Relaxed structures from a DFT study of Mg on Si's site at the perfect 60° dislocation in Si (Fd-3m)

They can include metastable forms and reference structures, such as a clean host or a free molecule. Learned potentials proposed many of the starting structures, and made any amorphous part.

The defect in the dipole's cell (MgSi575, charge +1, net moment 1 μB), relaxed in r2SCAN:
576
Lattice="18.2425 -18.9558 -1.0481 21.6862 18.9558 0.6063 0 0 15.3992" pbc="T T T"
Si 26.055 0.477 -0.255
Si 23.895 -0.391 -0.222
Si 17.631 -2.758 -0.066
Si 19.818 -16.199 0.02
Si 22.105 -15.401 0.028
Si 20.053 -6.716 0.049
Si 22.267 -5.918 0.045
Si 15.48 -3.593 0.005
Si 22.113 -3.551 -0.043
Si 24.327 -2.733 -0.023
Si 15.482 -15.423 0.08
Si 15.638 -13.074 0.144
Si 22.273 -13.032 0.075
Si 24.548 -12.27 0.113
Si 17.845 -12.245 0.095
Si 17.893 -9.885 0.11
Si 24.596 -9.874 0.108
Si 20.105 -9.08 0.083
Si 13.502 -6.826 0.148
Si 26.847 -6.646 0.116
Si 15.645 -5.945 0.087
Si 29.108 -3.306 0.138
Si 11.298 -3.176 0.144
Si 13.544 -9.143 0.18
Si 26.852 -9.074 0.165
Si 29.102 -5.76 0.182
Si 11.345 -9.872 0.348
Si 10.891 -0.928 0.332
Si 31.558 -2.631 0.396
Si 9.128 -6.143 0.483
Si 38.788 -0.424 0.533
Si 6.914 -6.786 0.602
Si 9.143 -3.857 0.59
Si 32.324 -0.339 0.579
Si 34.565 0.403 0.568
Si 4.988 -2.746 0.759
Si 34.95 2.744 0.752
Si 33.03 6.78 0.896
Si 5.429 -0.41 0.976
Si 7.705 0.311 1.042
Si 1.139 0.414 0.984
Si 29.345 0.773 1.044
Si 30.796 3.9 0.951
Si 30.81 6.174 1.025
Si 8.398 2.62 1.136
Si 28.601 9.862 1.134
Si 28.709 3.003 1.211
Si 10.841 3.289 1.339
Si 10.841 5.743 1.294
Si 26.472 6.759 1.269
Si 13.088 9.058 1.314
Si 26.415 9.093 1.274
Si 24.303 13.065 1.347
Si 24.469 3.579 1.44
Si 17.679 5.912 1.424
Si 24.309 5.931 1.368
Si 13.094 6.633 1.355
Si 19.891 6.708 1.417
Si 19.838 9.072 1.396
Si 15.343 9.861 1.375
Si 22.049 9.876 1.367
Si 22.097 12.236 1.397
Si 15.391 12.256 1.384
Si 17.664 13.02 1.421
Si 24.456 15.418 1.424
Si 15.624 2.726 1.486
Si 22.32 2.745 1.512
Si 17.834 3.547 1.5
Si 17.831 15.389 1.481
Si 20.115 16.189 1.486
Si 27.343 -0.294 1.646
Si 13.977 -0.455 1.671
Si 20.566 -0.409 1.702
Si 16.118 0.39 1.654
Si 22.755 0.406 1.689
Si 18.762 -3.562 1.874
Si 25.557 -3.498 1.932
Si 14.378 -2.805 1.924
Si 20.948 -2.757 1.86
Si 16.518 -16.234 1.986
Si 18.755 -15.397 1.957
Si 18.93 -13.036 2.01
Si 21.169 -12.236 2.001
Si 21.222 -9.867 2.008
Si 16.802 -9.091 2.041
Si 23.461 -9.078 2.022
Si 16.743 -6.738 2.013
Si 23.426 -6.697 1.981
Si 18.928 -5.922 1.966
Si 25.663 -5.883 2.018
Si 12.365 -3.903 2.048
Si 27.805 -2.621 1.992
Si 14.587 -12.251 2.079
Si 14.618 -9.915 2.101
Si 27.975 -9.922 2.11
Si 30.233 -6.621 2.137
Si 12.437 -6.185 2.125
Si 10.239 -9.159 2.31
Si 32.522 -5.887 2.262
Si 32.652 -3.503 2.319
Si 10.232 -6.859 2.37
Si 34.995 -2.764 2.373
Si 31.288 0.696 2.412
Si 5.865 -5.964 2.55
Si 8.123 -2.951 2.55
Si 35.523 -0.438 2.495
Si 37.782 0.382 2.488
Si 5.936 -3.637 2.652
Si 33.98 3.63 2.701
Si 10.843 -0.894 2.777
Si 31.782 2.958 2.79
Si 34.07 5.958 2.789
Si 2.181 -0.396 2.911
Si 4.47 0.407 2.944
Si 8.563 -0.668 2.963
Si 4.949 2.743 3.001
Si 29.718 6.847 2.989
Si 29.696 9.145 3.043
Si 7.297 3.465 3.063
Si 7.419 5.857 3.095
Si 27.688 3.637 3.248
Si 27.58 5.984 3.176
Si 9.709 6.598 3.196
Si 11.964 9.901 3.22
Si 25.322 9.911 3.194
Si 25.35 12.245 3.247
Si 12.148 2.625 3.318
Si 14.286 5.877 3.3
Si 21.015 5.915 3.343
Si 16.52 6.692 3.336
Si 23.2 6.725 3.292
Si 16.482 9.071 3.308
Si 23.142 9.079 3.281
Si 18.72 9.86 3.321
Si 18.772 12.228 3.342
Si 21.012 13.03 3.332
Si 18.999 2.749 3.443
Si 25.576 2.781 3.373
Si 14.396 3.495 3.375
Si 21.183 3.556 3.418
Si 21.186 15.391 3.4
Si 23.429 16.223 3.376
Si 12.69 0.307 3.498
Si 17.235 -0.42 3.617
Si 23.987 -0.391 3.626
Si 19.404 0.403 3.598
Si 26.178 0.483 3.594
Si 15.492 -3.597 3.849
Si 22.118 -3.551 3.805
Si 17.64 -2.763 3.789
Si 24.337 -2.741 3.822
Si 19.818 -16.197 3.873
Si 15.475 -15.426 3.924
Si 22.101 -15.394 3.879
Si 22.271 -13.028 3.925
Si 17.846 -12.247 3.945
Si 20.106 -9.081 3.931
Si 20.056 -6.715 3.895
Si 15.645 -5.951 3.942
Si 22.27 -5.918 3.892
Si 11.22 -2.994 3.857
Si 15.637 -13.072 3.985
Si 24.545 -12.266 3.96
Si 17.894 -9.886 3.959
Si 24.594 -9.873 3.956
Si 26.85 -9.076 4.015
Si 26.844 -6.651 3.968
Si 29.095 -5.766 4.034
Si 29.092 -3.317 3.984
Si 13.549 -9.176 4.059
Si 13.516 -6.866 4.052
Si 11.343 -9.897 4.203
Si 31.516 -2.649 4.226
Si 9.137 -6.094 4.321
Si 32.118 -0.326 4.332
Si 6.922 -6.749 4.448
Si 9.136 -3.795 4.414
Si 38.806 -0.432 4.402
Si 34.437 0.409 4.388
Si 5.011 -2.747 4.625
Si 34.937 2.739 4.592
Si 33.024 6.751 4.747
Si 1.131 0.417 4.838
Si 30.818 3.791 4.786
Si 5.524 -0.421 4.868
Si 30.811 6.091 4.868
Si 7.871 0.29 4.98
Si 8.429 2.626 4.997
Si 28.6 9.9 4.985
Si 10.847 5.747 5.149
Si 26.446 6.823 5.067
Si 26.405 9.143 5.094
Si 10.856 3.297 5.198
Si 24.307 5.938 5.208
Si 13.098 6.635 5.207
Si 13.089 9.06 5.166
Si 19.836 9.075 5.245
Si 15.346 9.856 5.229
Si 22.049 9.88 5.213
Si 15.396 12.247 5.239
Si 22.096 12.241 5.247
Si 24.307 13.064 5.194
Si 15.612 2.726 5.33
Si 28.726 2.964 5.251
Si 17.827 3.543 5.346
Si 24.461 3.583 5.286
Si 17.674 5.911 5.272
Si 19.887 6.709 5.263
Si 17.667 13.013 5.275
Si 17.837 15.378 5.338
Si 24.468 15.42 5.283
Si 20.117 16.183 5.341
Si 22.313 2.75 5.35
Si 13.846 -0.5 5.49
Si 20.578 -0.41 5.527
Si 16.013 0.379 5.481
Si 22.752 0.41 5.498
Si 27.265 -0.326 5.642
Si 18.767 -3.567 5.726
Si 20.951 -2.758 5.707
Si 16.509 -16.232 5.835
Si 18.751 -15.402 5.81
Si 23.418 -6.704 5.833
Si 18.935 -5.926 5.816
Si 12.293 -3.733 5.81
Si 25.544 -3.51 5.786
Si 14.38 -2.807 5.76
Si 18.927 -13.04 5.862
Si 14.601 -12.269 5.934
Si 21.167 -12.24 5.854
Si 21.218 -9.871 5.859
Si 16.806 -9.091 5.891
Si 23.457 -9.085 5.873
Si 16.751 -6.736 5.863
Si 12.39 -6.057 5.94
Si 25.654 -5.892 5.871
Si 27.792 -2.645 5.854
Si 14.634 -9.943 5.961
Si 27.975 -9.919 5.96
Si 30.23 -6.618 5.989
Si 10.243 -9.138 6.148
Si 32.519 -5.881 6.108
Si 10.224 -6.836 6.208
Si 32.642 -3.493 6.155
Si 34.985 -2.761 6.217
Si 35.465 -0.425 6.311
Si 37.748 0.386 6.325
Si 31.38 0.664 6.31
Si 5.881 -5.953 6.408
Si 8.186 -2.948 6.423
Si 29.099 0.884 6.377
Si 5.982 -3.624 6.516
Si 34.008 3.633 6.556
Si 34.08 5.959 6.642
Si 31.822 2.951 6.66
Si 2.152 -0.396 6.755
Si 4.426 0.416 6.762
Si 4.944 2.747 6.846
Si 29.714 6.855 6.812
Si 8.768 -0.723 6.919
Si 7.294 3.479 6.905
Si 7.416 5.866 6.941
Si 29.705 9.155 6.874
Si 27.576 3.89 7.048
Si 27.508 6.175 7.011
Si 9.707 6.603 7.045
Si 25.323 9.92 7.041
Si 23.197 6.733 7.134
Si 23.142 9.087 7.126
Si 11.963 9.903 7.072
Si 25.361 12.254 7.096
Si 12.153 2.594 7.177
Si 25.56 2.804 7.22
Si 14.395 3.484 7.228
Si 14.284 5.87 7.153
Si 21.014 5.917 7.188
Si 16.519 6.688 7.189
Si 16.481 9.069 7.163
Si 18.719 9.858 7.174
Si 18.769 12.227 7.199
Si 21.009 13.027 7.186
Si 23.414 16.22 7.224
Si 18.994 2.749 7.287
Si 21.178 3.557 7.262
Si 21.176 15.388 7.257
Si 17.221 -0.418 7.425
Si 12.756 0.281 7.421
Si 19.397 0.402 7.417
Si 23.828 -0.401 7.484
Si 25.965 0.456 7.46
Si 17.629 -2.759 7.629
Si 19.811 -16.203 7.728
Si 22.1 -15.404 7.733
Si 20.05 -6.72 7.748
Si 22.262 -5.924 7.744
Si 15.479 -3.594 7.702
Si 22.107 -3.558 7.656
Si 24.316 -2.737 7.67
Si 15.48 -15.432 7.785
Si 15.638 -13.079 7.846
Si 22.27 -13.035 7.778
Si 24.545 -12.272 7.814
Si 17.843 -12.249 7.797
Si 17.891 -9.888 7.811
Si 24.593 -9.877 7.809
Si 20.102 -9.084 7.783
Si 13.502 -6.826 7.846
Si 26.84 -6.652 7.819
Si 15.645 -5.946 7.786
Si 29.086 -3.314 7.843
Si 11.3 -3.173 7.843
Si 13.544 -9.144 7.878
Si 26.849 -9.078 7.867
Si 29.092 -5.766 7.889
Si 11.345 -9.872 8.045
Si 10.894 -0.925 8.029
Si 31.519 -2.661 8.079
Si 9.13 -6.136 8.183
Si 32.205 -0.363 8.218
Si 6.916 -6.778 8.302
Si 9.145 -3.852 8.289
Si 38.754 -0.421 8.265
Si 34.476 0.4 8.272
Si 4.99 -2.746 8.46
Si 34.946 2.735 8.45
Si 30.8 3.853 8.608
Si 33.03 6.779 8.586
Si 5.433 -0.411 8.677
Si 7.708 0.31 8.742
Si 1.119 0.411 8.703
Si 30.814 6.14 8.702
Si 29.026 0.952 8.848
Si 8.399 2.62 8.835
Si 28.598 9.872 8.834
Si 28.625 3.207 8.97
Si 10.843 3.289 9.039
Si 10.842 5.743 8.994
Si 26.41 6.87 8.954
Si 13.088 9.059 9.015
Si 26.386 9.175 8.966
Si 24.306 13.058 9.044
Si 24.44 3.595 9.13
Si 17.68 5.912 9.122
Si 24.286 5.948 9.06
Si 13.096 6.633 9.056
Si 19.892 6.708 9.113
Si 19.84 9.071 9.094
Si 15.343 9.864 9.082
Si 22.051 9.876 9.064
Si 22.098 12.235 9.095
Si 15.387 12.262 9.095
Si 17.661 13.024 9.13
Si 24.459 15.412 9.123
Si 15.625 2.726 9.184
Si 22.294 2.754 9.203
Si 17.834 3.546 9.197
Si 17.818 15.395 9.197
Si 20.105 16.189 9.198
Si 16.123 0.39 9.35
Si 13.982 -0.454 9.368
Si 20.514 -0.415 9.392
Si 27.162 -0.294 9.428
Si 22.679 0.411 9.376
Si 18.755 -3.567 9.572
Si 25.537 -3.496 9.633
Si 14.38 -2.804 9.623
Si 20.938 -2.758 9.555
Si 16.498 -16.237 9.7
Si 18.742 -15.401 9.664
Si 18.923 -13.039 9.713
Si 21.164 -12.239 9.703
Si 21.218 -9.87 9.708
Si 16.797 -9.094 9.74
Si 23.457 -9.081 9.722
Si 16.739 -6.741 9.712
Si 23.419 -6.7 9.682
Si 18.923 -5.927 9.665
Si 25.653 -5.883 9.719
Si 12.367 -3.901 9.747
Si 27.779 -2.607 9.699
Si 14.58 -12.256 9.777
Si 14.613 -9.92 9.8
Si 27.973 -9.924 9.81
Si 30.225 -6.624 9.841
Si 12.439 -6.183 9.824
Si 10.241 -9.154 10.007
Si 32.508 -5.873 9.972
Si 32.613 -3.477 10.031
Si 31.17 0.726 10.043
Si 10.233 -6.854 10.069
Si 34.958 -2.755 10.086
Si 35.391 -0.415 10.236
Si 37.702 0.388 10.214
Si 5.866 -5.963 10.252
Si 8.126 -2.949 10.25
Si 5.939 -3.636 10.352
Si 33.966 3.625 10.389
Si 10.848 -0.894 10.475
Si 31.762 2.959 10.486
Si 34.06 5.954 10.482
Si 2.188 -0.403 10.611
Si 4.475 0.404 10.644
Si 8.569 -0.667 10.662
Si 4.951 2.742 10.702
Si 29.717 6.839 10.671
Si 29.703 9.142 10.733
Si 7.298 3.464 10.763
Si 7.419 5.855 10.795
Si 27.585 3.869 10.93
Si 27.509 6.161 10.859
Si 9.709 6.596 10.896
Si 11.962 9.898 10.922
Si 25.313 9.927 10.915
Si 12.151 2.625 11.018
Si 14.289 5.875 11
Si 21.009 5.918 11.045
Si 16.523 6.69 11.037
Si 23.192 6.732 10.995
Si 16.484 9.07 11.01
Si 23.137 9.085 10.983
Si 18.723 9.856 11.022
Si 18.775 12.225 11.043
Si 25.348 12.255 10.958
Si 21.015 13.025 11.034
Si 18.992 2.749 11.144
Si 25.546 2.817 11.059
Si 14.399 3.493 11.075
Si 21.174 3.559 11.12
Si 21.189 15.386 11.101
Si 23.433 16.214 11.077
Si 12.696 0.307 11.198
Si 17.226 -0.421 11.321
Si 23.848 -0.393 11.318
Si 19.392 0.403 11.306
Si 25.994 0.484 11.319
Si 15.49 -3.599 11.55
Si 22.104 -3.554 11.503
Si 17.638 -2.764 11.489
Si 24.316 -2.731 11.521
Si 19.818 -16.199 11.571
Si 15.448 -15.426 11.632
Si 22.101 -15.395 11.578
Si 22.27 -13.029 11.624
Si 17.835 -12.25 11.646
Si 20.1 -9.085 11.632
Si 20.049 -6.719 11.595
Si 15.643 -5.954 11.642
Si 22.262 -5.922 11.592
Si 11.223 -2.994 11.557
Si 15.622 -13.073 11.689
Si 24.544 -12.268 11.66
Si 17.887 -9.889 11.659
Si 24.59 -9.876 11.656
Si 26.846 -9.081 11.715
Si 26.831 -6.657 11.667
Si 29.08 -5.779 11.736
Si 29.053 -3.332 11.695
Si 13.544 -9.18 11.758
Si 13.513 -6.869 11.752
Si 11.337 -9.903 11.901
Si 31.451 -2.633 11.949
Mg 29.207 0.608 11.948
Si 9.139 -6.094 12.021
Si 6.924 -6.754 12.146
Si 9.137 -3.795 12.115
Si 38.798 -0.433 12.085
Si 31.854 -0.267 12.194
Si 34.292 0.456 12.162
Si 5.014 -2.749 12.325
Si 34.89 2.759 12.311
Si 33.017 6.744 12.441
Si 1.128 0.416 12.527
Si 30.777 3.774 12.478
Si 5.533 -0.423 12.566
Si 30.804 6.078 12.555
Si 7.878 0.289 12.679
Si 8.432 2.625 12.696
Si 28.603 9.893 12.681
Si 28.645 2.996 12.753
Si 10.848 5.746 12.848
Si 26.434 6.847 12.816
Si 26.4 9.161 12.824
Si 10.858 3.296 12.898
Si 24.297 5.949 12.915
Si 13.1 6.633 12.906
Si 13.09 9.057 12.864
Si 19.838 9.07 12.948
Si 15.345 9.858 12.928
Si 22.05 9.876 12.92
Si 22.099 12.237 12.949
Si 15.393 12.252 12.938
Si 24.31 13.058 12.909
Si 15.613 2.725 13.034
Si 24.449 3.595 12.985
Si 17.676 5.908 12.976
Si 19.889 6.705 12.97
Si 17.667 13.013 12.972
Si 17.831 15.379 13.032
Si 24.473 15.414 12.988
Si 20.114 16.182 13.035
Si 22.303 2.756 13.056
Si 17.829 3.54 13.052
Si 13.846 -0.501 13.194
Si 20.558 -0.41 13.247
Si 16.014 0.378 13.19
Si 22.726 0.415 13.229
Si 27.186 -0.3 13.259
Si 18.763 -3.569 13.428
Si 20.947 -2.757 13.41
Si 16.505 -16.229 13.53
Si 18.749 -15.399 13.504
Si 23.416 -6.7 13.532
Si 18.931 -5.928 13.516
Si 12.292 -3.736 13.511
Si 25.535 -3.496 13.485
Si 14.38 -2.81 13.462
Si 18.925 -13.038 13.56
Si 14.575 -12.283 13.637
Si 21.166 -12.239 13.552
Si 21.218 -9.869 13.558
Si 16.797 -9.098 13.591
Si 23.457 -9.083 13.573
Si 16.746 -6.741 13.563
Si 12.387 -6.061 13.641
Si 25.652 -5.887 13.57
Si 27.78 -2.617 13.561
Si 14.622 -9.954 13.662
Si 27.975 -9.919 13.659
Si 30.231 -6.621 13.686
Si 10.24 -9.148 13.849
Si 32.516 -5.872 13.803
Si 10.221 -6.844 13.908
Si 32.636 -3.478 13.857
Si 34.984 -2.757 13.908
Si 35.465 -0.421 13.991
Si 37.752 0.389 14.002
Si 5.883 -5.958 14.108
Si 8.186 -2.949 14.123
Si 5.982 -3.627 14.217
Si 33.931 3.602 14.277
Si 34.047 5.935 14.347
Si 2.163 -0.396 14.439
Si 30.974 0.717 14.426
Si 31.711 2.955 14.407
Si 4.433 0.416 14.453
Si 4.949 2.748 14.542
Si 29.721 6.838 14.507
Si 8.766 -0.725 14.621
Si 7.297 3.479 14.603
Si 7.418 5.866 14.639
Si 29.7 9.142 14.571
Si 27.632 3.744 14.711
Si 27.547 6.061 14.695
Si 9.708 6.603 14.744
Si 23.203 6.729 14.85
Si 23.145 9.083 14.836
Si 11.964 9.901 14.769
Si 25.33 9.906 14.776
Si 25.365 12.245 14.814
Si 12.152 2.593 14.878
Si 25.557 2.799 14.909
Si 14.394 3.483 14.93
Si 14.284 5.868 14.853
Si 21.018 5.915 14.898
Si 16.518 6.685 14.889
Si 16.481 9.066 14.859
Si 18.719 9.855 14.873
Si 18.771 12.223 14.893
Si 21.009 13.024 14.884
Si 21.18 15.385 14.948
Si 23.417 16.221 14.92
Si 19 2.748 14.996
Si 21.186 3.554 14.976
Si 17.225 -0.416 15.138
Si 12.753 0.279 15.122
Si 19.403 0.402 15.14
